First-principles data

half-Heusler LiMgSb (F-43m) by r2SCAN => density 3.48 g/cm³, energy above competing phases -85 meV/atom, cohesive energy 2.64 eV/atom
MoNiP (P-62m) by r2SCAN => density 8.47 g/cm³, energy above competing phases -43 meV/atom, cohesive energy 5.14 eV/atom, states at Fermi level 0.79 per eV per atom [experimental value: density 8.26 g/cm³ (ordered Fe2P (C22) type, measured density)]
CaHPO4 (P1) by r2SCAN => density 2.92 g/cm³, energy above competing phases -7 meV/atom, cohesive energy 5.33 eV/atom [experimental value: CaHPO4 (P-1): density 2.9 g/cm³]
kesterite Cu2ZnSnSe4 (I-4) by r2SCAN => density 5.64 g/cm³, energy above competing phases 6 meV/atom, cohesive energy 3.30 eV/atom [experimental value: density 5.689 g/cm³ (tetragonal)]
Zr31ReGa16 (Fmm2) by r2SCAN => density 7.11 g/cm³, energy above competing phases 24 meV/atom, cohesive energy 5.29 eV/atom, states at Fermi level 0.74 per eV per atom
Lu2MgSe4 (Fd-3m) by r2SCAN => density 6.10 g/cm³, energy above competing phases -9 meV/atom, cohesive energy 4.85 eV/atom
Cu2GaBSe4 (I-4) by r2SCAN+rVV10 => density 5.70 g/cm³, energy above competing phases 29 meV/atom, cohesive energy 3.92 eV/atom
Co3Ga2 (P4/mmm) by r2SCAN => density 9.06 g/cm³, energy above competing phases 19 meV/atom, cohesive energy 4.10 eV/atom, states at Fermi level 0.52 per eV per atom
Y3Cu2Ga9 (Immm) by r2SCAN => density 6.81 g/cm³, energy above competing phases 18 meV/atom, cohesive energy 3.80 eV/atom, states at Fermi level 0.37 per eV per atom
calcium ferrite (CaFe2O4) by r2SCAN => density 4.84 g/cm³, energy above competing phases 19 meV/atom, cohesive energy 5.39 eV/atom [experimental value: density 4.68 g/cm³]
BaAg3Sb2 (C2/m) by r2SCAN+rVV10 => density 7.63 g/cm³, energy above competing phases 28 meV/atom, cohesive energy 3.35 eV/atom, states at Fermi level 0.22 per eV per atom
Ba2Sc2O5 (Pbam) by r2SCAN => density 5.24 g/cm³, energy above competing phases 18 meV/atom, cohesive energy 6.34 eV/atom